{"compound": "r-boron nitride", "space_group": "No. 160", "system": "ultrathin sheet, 1 layer thick", "method": "HSE06@PBE", "electron affinity [eV]": 0.98, "measured": "BN (cubic, F-43m): electron affinity = -0.3 eV"}
{"compound": "Mo4SeS3Te4", "system": "sheet", "method": "PBEsol", "remark": "doubtful", "electron affinity [eV]": 4.59}
{"compound": "YLuO3(11-20)", "space_group": "No. 156", "system": "7.2 Å thick", "method": "PBEsol", "electron affinity [eV]": 1.68}
{"compound": "ordered SnSi1.5Ge0.5C2(11-20)", "space_group": "No. 156", "system": "6.9 Å thick", "method": "r²SCAN", "electron affinity [eV]": 4.44}
{"compound": "GeSiO4", "space_group": "I41md", "system": "(110) surface, 8.6 Å film", "method": "PBE", "electron affinity [eV]": 5.34}
{"compound": "BiSbTe3", "space_group": "No. 11", "system": "ultrathin sheet, 1 layer thick", "method": "HSE06@PBE", "electron affinity [eV]": 4.03}
{"compound": "YScAl2N4(11-20)", "space_group": "No. 166", "system": "7.8 Å thick", "method": "PBE", "electron affinity [eV]": 2.61}
{"compound": "SrBiSbO6(11-20)", "space_group": "No. 149", "system": "5.4 Å thick", "method": "PBE+D3(BJ)", "electron affinity [eV]": 5.11}
{"compound": "gamma-aluminium hydride(010)", "system": "7.3 Å thick", "method": "PBE", "remark": "doubtful: the cells may differ in a second way, such as a distortion that only some of them made, so their differences needn't come from the stated change", "electron affinity [eV]": 4.38}
{"compound": "BaLa2HfO6", "system": "thin (001)-oriented layer, film thickness ~9 Å, plane indexed on the ordered lattice", "method": "r²SCAN+rVV10", "electron affinity [eV]": 0.78}
{"compound": "Ga3N2As(100)", "space_group": "No. 44", "system": "3.4 Å thick", "method": "LDA", "electron affinity [eV]": 3.30}
{"compound": "ordered W0.5Mo0.5S2", "space_group": "No. 8", "system": "ultrathin sheet, 1 layer thick", "method": "HSE06@PBE", "electron affinity [eV]": 3.62}